PET-OMat-S (machine-learned potential) gives CoAgCu6 (space group Pmm2) a Voigt–Reuss–Hill shear modulus of 44.13 GPa, a Hill-averaged Young's modulus of 119.6 GPa, a Poisson's ratio from the Hill-averaged bulk and shear moduli of 0.355, an aggregate compressional wave velocity VP of 4.648 km s⁻¹, a S-wave velocity of the polycrystalline material of 2.203 km s⁻¹ and a ΘD (elastic) of 317.9 K.

PET-OMat-S (machine-learned potential) gives CdGa2 (space group I4/mmm, no. 139) a Voigt–Reuss–Hill shear modulus of 5.71 GPa, a Hill-averaged Young's modulus of 16.43 GPa, a c11 of 52.32 GPa, a c12 of 39.99 GPa, a c13 of 40.95 GPa and a c33 of 54.45 GPa.

MACE-MPA-0 (machine-learned potential) predicts that Nb3Ru5Ni4 (space group Pmmm, no. 47) has a Voigt–Reuss–Hill shear modulus of 101.6 GPa, a Hill-averaged Young's modulus of 268.3 GPa, a Poisson's ratio from the Hill-averaged bulk and shear moduli of 0.320, an aggregate compressional wave velocity VP of 6.137 km s⁻¹, a S-wave velocity of the polycrystalline material of 3.159 km s⁻¹ and a ΘD (elastic) of 438.6 K.

MACE-MPA-0 (machine-learned potential) gives Mg3Rh4Ga (space group P4/mmm) a Voigt–Reuss–Hill shear modulus of 66.33 GPa, a Hill-averaged Young's modulus of 168.5 GPa, a c11 of 200.6 GPa, a c12 of 87.96 GPa, a c13 of 84.72 GPa and a c33 of 183.6 GPa.

PET-OMat-S (machine-learned potential) gives GaGeP (space group P3m1, no. 156) a Voigt–Reuss–Hill shear modulus of 46.76 GPa, a Hill-averaged Young's modulus of 113.7 GPa, a c11 of 134.6 GPa, a c12 of 36.82 GPa, a c13 of 27.14 GPa and a c33 of 149.1 GPa.

PET-OMat-S (machine-learned potential) gives HfZr7B4N4 (space group Cm, no. 8) a Voigt–Reuss–Hill shear modulus of 125.1 GPa, a Hill-averaged Young's modulus of 309.6 GPa, a Poisson's ratio from the Hill-averaged bulk and shear moduli of 0.238, an aggregate compressional wave velocity VP of 7.016 km s⁻¹, a S-wave velocity of the polycrystalline material of 4.115 km s⁻¹ and a ΘD (elastic) of 579.5 K.

PET-OMat-S (machine-learned potential) predicts that Mn8Sn (space group I4/mmm, no. 139) has a Voigt–Reuss–Hill shear modulus of 78.07 GPa, a Hill-averaged Young's modulus of 207.0 GPa, a c11 of 309.2 GPa, a c12 of 116.6 GPa, a c13 of 169.1 GPa and a c33 of 252.5 GPa.

PET-MAD-S 1.6 (machine-learned potential) predicts that WPO5 (space group C2/c, no. 15) (remark: doubtful: it relaxed to a cell whose proportions differ from the given one's by over 8%) has a Voigt–Reuss–Hill shear modulus of 55.35 GPa, a Hill-averaged Young's modulus of 133.7 GPa, a Poisson's ratio from the Hill-averaged bulk and shear moduli of 0.208, an aggregate compressional wave velocity VP of 5.146 km s⁻¹, a S-wave velocity of the polycrystalline material of 3.125 km s⁻¹ and a ΘD (elastic) of 444.9 K.